Calculated properties

Crystal & Space group & Functional & Formation energy [eV atom⁻¹] & measured \\
\hline
johannsenite (MnCaSi$_2$O$_6$) & - & DFT-r2SCAN & -2.94 & formation enthalpy = -2947.2 kJ/mol, or -3.0546 eV/atom (clinopyroxene, 298 K) \\
Ga$_2$Ni$_3$Nb$_3$ & Cmcm, No. 63 & DFT-r2SCAN & -0.26 & - \\
Zr2NiGa8 & P4/mmm & DFT-r2SCAN & -0.45 & - \\
Ga$_3$ZnZr$_3$ & C2/m, No. 12 & DFT-r2SCAN & -0.64 & - \\
Bi$_3$LuO$_6$ & R$\bar{3}$, No. 148 & r²SCANh & -1.83 & - \\
SrCaS2 & P4/mmm & DFT-r2SCAN & -2.43 & - \\
CuK$_4$CsAs$_2$ & P6$_3$/mmc, No. 194 & r²SCAN+rVV10 & -0.46 & - \\
CaZnTi2O6 & R3 & DFT-r2SCAN & -3.02 & - \\
chalcopyrite MgGeP$_2$ & - & optB86b-vdW & -0.33 & - \\
Sr8V6O19 & C2/m & DFT-r2SCAN & -2.99 & - \\
DyTl & Pm-3m & DFT-r2SCAN & -0.45 & - \\
K$_4$TeO$_4$ & P$\bar{1}$, No. 2 & DFT-r2SCAN & -1.53 & - \\
GaCo$_4$Mn$_3$ & I4/mmm, No. 139 & DFT-r2SCAN & -0.16 & - \\
Rb2Hg3Br8 & Cm & r²SCAN+rVV10 & -0.98 & - \\
LiNpO4 & P21/c & DFT-r2SCAN & -2.58 & - \\
ordered Cd$_{0.75}$Zn$_{0.25}$O & Pmn2$_1$, No. 31 & DFT-HSE06 & -1.14 & - \\
IrTe$_2$ & P$\bar{3}$m1, No. 164 & vdW-DF-cx & -0.23 & - \\
BaBi2Ta2O9 & Fmm2 & DFT-HSE06 & -2.40 & - \\
HfAg$_2$Rb$_2$Se$_4$ & C222, No. 21 & r²SCAN+rVV10 & -1.11 & - \\
Rh$_{48}$W$_{23}$Si & Pm, No. 6 & DFT-PBEsol & -0.29 & - \\
MgZrN2 & P3m1 & DFT-r2SCAN & -1.52 & - \\
Y8V7O28(PO4) & I-4 & B3LYP & -3.29 & - \\
MoCa$_3$O$_6$ & R3, No. 146 & r²SCAN+rVV10 & -2.96 & - \\
Rh$_4$Ge$_3$Sb & Pm, No. 6 & DFT-r2SCAN & -0.55 & - \\